Simulation summary

- wurtzite AlN in P63mc, W on Al's site, charge +3, no free-carrier scattering, 1e20 defects/cm³, 300 K, relaxation-time approximation: r²SCAN + T-matrix and Boltzmann transport (remark: this method missed its lab check on dopants that give free carriers; the defect's scattering is probably a little low) phonon frequency (below which 50% of the heat is carried) 5.6 THz, phonon mean free path (below which 50% of the heat is carried) 40 nm
- 3C-SiC, substitutional La impurity at the C site, charge state +3, off-center La, free-carrier scattering neglected, defect concentration 1×10²⁰ cm⁻³, 300 K, RTA: PBEsol (partly with r²SCAN force constants) + T-matrix and Boltzmann transport (remark: the same calculation in r2SCAN missed its lab check on dopants that give free carriers; the defect's scattering is probably a little low; may not be converged in the phonon mesh; from a small supercell, whose images affect the defect strongly) phonon frequency (below which 50% of the heat is carried) 1.8 THz, phonon mean free path (below which 50% of the heat is carried) 1500 nm